Task: estimate the r²SCAN+rVV10 result for amorphous Si$_{0.4}$Al$_{0.31}$Hf$_{0.29}$O$_{0.942}$N$_{0.602}$ (remark: a learned potential made the glass).
Answer: Cahill-Pohl minimum thermal conductivity at room temperature 1.2 W m-1 K-1, high-T Cahill-Watson-Pohl minimum thermal conductivity 1.4 W m-1 K-1, v$_{L}$ 6.38 km s⁻¹ and shear-wave velocity V$_{S}$ 3.45 km s⁻¹

Q: What does r²SCAN+rVV10 give for amorphous 54GeO$_{2}$–26SiO$_{2}$–20TiO$_{2}$ (mol%) (remark: a learned potential made the glass)?
A: The Cahill-Pohl minimum thermal conductivity at room temperature is 0.81 W m-1 K-1, the high-T Cahill-Watson-Pohl minimum thermal conductivity is 0.88 W m-1 K-1, the v$_{L}$ is 4.44 km s⁻¹ and the shear-wave velocity V$_{S}$ is 2.57 km s⁻¹.

Task: estimate the r²SCAN+rVV10 result for amorphous 50.4In$_{2}$O$_{3}$–28.6MgO–21.1WO$_{3}$ (mol%) (remark: a learned potential made the glass).
Answer: Cahill-Pohl minimum thermal conductivity at room temperature 0.86 W m-1 K-1, high-T Cahill-Watson-Pohl minimum thermal conductivity 0.94 W m-1 K-1, v$_{L}$ 4.65 km s⁻¹ and shear-wave velocity V$_{S}$ 2.34 km s⁻¹

Q: What does r²SCAN+rVV10 give for amorphous Zr$_{0.55}$Si$_{0.37}$La$_{0.08}$O$_{1.401}$N$_{0.372}$ (remark: a learned potential made the glass)?
A: The Cahill-Pohl minimum thermal conductivity at room temperature is 1.1 W m-1 K-1, the high-T Cahill-Watson-Pohl minimum thermal conductivity is 1.3 W m-1 K-1, the v$_{L}$ is 6.04 km s⁻¹ and the shear-wave velocity V$_{S}$ is 3.15 km s⁻¹.

Q: What does r²SCAN+rVV10 give for amorphous 66ZnO–17HfO$_{2}$–17SnO$_{2}$ (mol%) (remark: a learned potential made the glass)?
A: The Cahill-Pohl minimum thermal conductivity at room temperature is 0.98 W m-1 K-1, the high-T Cahill-Watson-Pohl minimum thermal conductivity is 1.1 W m-1 K-1, the v$_{L}$ is 5.25 km s⁻¹ and the shear-wave velocity V$_{S}$ is 2.61 km s⁻¹.

Task: estimate the r²SCAN+rVV10 result for amorphous Si54H46 at 1.951 g/cm³ (remark: a learned potential made the glass).
Answer: Cahill-Pohl minimum thermal conductivity at room temperature 1.1 W m-1 K-1, high-T Cahill-Watson-Pohl minimum thermal conductivity 1.3 W m-1 K-1, v$_{L}$ 6.48 km s⁻¹ and shear-wave velocity V$_{S}$ 3.55 km s⁻¹

Q: What does r²SCAN+rVV10 give for amorphous Si66La34 oxynitride with 15% N (remark: a learned potential made the glass)?
A: The Cahill-Pohl minimum thermal conductivity at room temperature is 0.95 W m-1 K-1, the high-T Cahill-Watson-Pohl minimum thermal conductivity is 1.1 W m-1 K-1, the v$_{L}$ is 5.26 km s⁻¹ and the shear-wave velocity V$_{S}$ is 2.91 km s⁻¹.

Task: estimate the r²SCAN+rVV10 result for amorphous 57.1PbO–24.2Bi$_{2}$O$_{3}$–18.6WO$_{3}$ (mol%) (remark: a learned potential made the glass).
Answer: Cahill-Pohl minimum thermal conductivity at room temperature 0.38 W m-1 K-1, high-T Cahill-Watson-Pohl minimum thermal conductivity 0.39 W m-1 K-1, v$_{L}$ 2.35 km s⁻¹ and shear-wave velocity V$_{S}$ 1.25 km s⁻¹

Q: What does r²SCAN+rVV10 give for amorphous 62Al$_{2}$O$_{3}$–38Lu$_{2}$O$_{3}$ (mol%) (remark: a learned potential made the glass)?
A: The Cahill-Pohl minimum thermal conductivity at room temperature is 1.0 W m-1 K-1, the high-T Cahill-Watson-Pohl minimum thermal conductivity is 1.2 W m-1 K-1, the v$_{L}$ is 5.33 km s⁻¹ and the shear-wave velocity V$_{S}$ is 2.85 km s⁻¹.

Q: What does r²SCAN+rVV10 give for amorphous Si$_{60}$H$_{40}$ (ρ = 2.170 g/cm³) (remark: a learned potential made the glass)?
A: The Cahill-Pohl minimum thermal conductivity at room temperature is 1.2 W m-1 K-1, the high-T Cahill-Watson-Pohl minimum thermal conductivity is 1.5 W m-1 K-1, the v$_{L}$ is 7.15 km s⁻¹ and the shear-wave velocity V$_{S}$ is 3.92 km s⁻¹.

Q: What does r²SCAN+rVV10 give for amorphous 75ZrO$_{2}$–25Nb$_{2}$O$_{5}$ (mol%) (remark: a learned potential made the glass)?
A: The Cahill-Pohl minimum thermal conductivity at room temperature is 0.99 W m-1 K-1, the high-T Cahill-Watson-Pohl minimum thermal conductivity is 1.1 W m-1 K-1, the v$_{L}$ is 5.37 km s⁻¹ and the shear-wave velocity V$_{S}$ is 2.84 km s⁻¹.

Task: estimate the r²SCAN+rVV10 result for amorphous As27Ge22Te51 (remark: a learned potential made the glass; its conductivities tend to be high).
Answer: Cahill-Pohl minimum thermal conductivity at room temperature 0.28 W m-1 K-1, high-T Cahill-Watson-Pohl minimum thermal conductivity 0.28 W m-1 K-1, v$_{L}$ 2.40 km s⁻¹ and shear-wave velocity V$_{S}$ 1.32 km s⁻¹